Calculated properties

Q: What does r2SCAN with semicore states give for an In atom (bonded to 6 O at 2.05 to 2.42 Å) in amorphous InGaZnO4 of low density (5.24 g/cm³) (defect-free, quenched sample 5) (remark: such values missed their lab check, which had only other elements; a learned potential made the glass)?
A: The ¹¹⁵In C_Q is -294 MHz.